We ran DFT (r2SCAN) on the (131) surface of Y2InSn3 (Cmmm) and found that its work function is 3.83 eV. We ran DFT (r2SCAN) on a (0 0 1) slab of orthorhombic scandium iridium silicide (Sc3IrSi3) (Pnma, orthorhombic) and found that its work function is 3.48 eV. We ran DFT (r2SCAN) on a (1 1 0)-oriented orthorhombic La-Ni-In compound LaNiIn4 surface (Cmcm, orthorhombic) (spin-unpolarized) and found that its work function is 3.59 eV. We ran DFT (r2SCAN) on a (01-12) slab of rhombohedral silver vanadium fluoride (Ag6VF12) (R-3, rhombohedral) and found that its work function is 6.45 eV.